DFT results

1. FeN (P63mc), double counting: following, kelvin: 600: PBEsol+DMFT at 600 K relative DMFT spectral weight of the magnetic ions at the poorer gap edge (taken as 0 for no gap or a gap set by a wide band) 64 %
2. La2CrRuO6 (P21/c): r2SCAN density 7.18 g/cm³, energy relative to the most stable decomposition products 30 meV/atom, cohesive energy 6.25 eV per atom
3. SrV2O6 (strontium metavanadate) (C2/m, #12): r2SCAN+rVV10 K0 91 GPa
4. NiVO(OH)4·H2O (P1): r2SCAN+U+rVV10 maximum atomic magnetic moment μ_max 1.70 Bohr magnetons, saturation magnetization 0.00 T, E(lowest non-FM order) − E(FM) -7.4 meV per magnetic atom
5. Li2SiAs2 (Cc): r2SCAN mean atomic volume 19.2 Å3/atom
6. OsO3 (osmium trioxide) (Fd-3m, #227): r2SCAN density 6.18 g/cm³, energy relative to the most stable decomposition products 91 meV/atom, cohesive energy 5.12 eV per atom, total DOS at the Fermi energy 0.36 per eV per atom
7. AgMgLaCa (F-43m, #216): r2SCAN formation energy per atom -0.16 eV per atom
8. NbMn6Ge6 (P6/mmm): r2SCAN density 7.88 g/cm³, energy relative to the most stable decomposition products 30 meV/atom, cohesive energy 3.96 eV per atom, total DOS at the Fermi energy 0.24 per eV per atom
9. Ni3CrB5 (Cmcm, #63), nonmagnetic calculation: r2SCAN mean atomic volume 7.7 Å3/atom
10. FeBeCl4 (Cmcm, #63): r2SCAN+rVV10 formation energy per atom -1.39 eV per atom
11. TlBF4 (thallium tetrafluoroborate) (I4_1/amd, #141): r2SCAN+rVV10 magnetic moment 0.00 μB per atom
12. AlMn2La2Ge3 (I-4m2, #119): r2SCAN maximum atomic magnetic moment μ_max 3.78 Bohr magnetons, saturation magnetization 0.00 T, absolute spin polarisation at the Fermi level 11 %, E(lowest non-FM order) − E(FM) -117 meV per magnetic atom
13. GaZrIr2 (P6_3/mmc, #194): PBE formation energy per atom -0.68 eV per atom
14. BaY2F8 (C2/m): DD-r2SCANH with spin-orbit coupling calculated E_gap 12.47 eV
15. KBaRuO4 (Cmcm): r2SCAN magnetic moment 0.00 μB per atom
16. Ca2MgBr6 (P-31m): r2SCAN+rVV10 mean atomic volume 30.4 Å3/atom